{"formula": "C10H5ClF2As2OS", "sg": "P-1", "xc": "r2SCAN+D3(BJ)", "remark": "doubtful: this method may have relaxed the cell to another structure than the given one", "electron effective mass [electron masses]": 4.66}
{"formula": "Hf2TiSiC4", "sg": "P3m1", "case": "P3m1 ordered phase, 30% dissimilar pairs", "xc": "GLLB-SC", "electron effective mass [electron masses]": 0.80}
{"formula": "Rb3NbO8", "sg": "I-42m", "xc": "r2SCAN", "electron effective mass [electron masses]": 2.32}
{"formula": "Li2BeSnSe4", "sg": "I-4", "case": "at 1.5 GPa", "xc": "SG4", "remark": "doubtful", "electron effective mass [electron masses]": 0.29}
{"formula": "LuSb2O4Cl", "sg": "P4/mmm", "xc": "MGGAC", "electron effective mass [electron masses]": 0.28}
{"formula": "B6As5Sb", "sg": "Cm", "case": "(001) in-plane biaxial strain of -1%", "xc": "GLLB-SC", "electron effective mass [electron masses]": 0.30}
{"formula": "SrPbCl6", "sg": "R-3m", "xc": "rVV10", "electron effective mass [electron masses]": 0.22}
{"formula": "Cs2TeCl4I2", "sg": "I4/m", "xc": "HSE06", "electron effective mass [electron masses]": 0.49}
{"formula": "C38H22", "sg": "P21/c", "case": "P = 2 GPa", "xc": "r2SCAN+D3(BJ)", "remark": "doubtful: two programs disagree under rVV10", "electron effective mass [electron masses]": 2.68}
{"formula": "P4S9", "sg": "P21/c", "case": "+2% uniaxial strain along [100], other dimensions held", "xc": "r2SCAN+D4", "remark": "doubtful", "electron effective mass [electron masses]": 1.78}
{"formula": "C6H12N2S4", "sg": "P-1", "case": "P = 2 GPa", "xc": "r2SCAN+D3(BJ)", "remark": "doubtful", "electron effective mass [electron masses]": 0.51}
{"formula": "AsS2", "sg": "C2/m", "case": "under uniaxial strain of +2% in the [010] direction, other dimensions fixed", "xc": "optPBE-vdW", "electron effective mass [electron masses]": 0.58}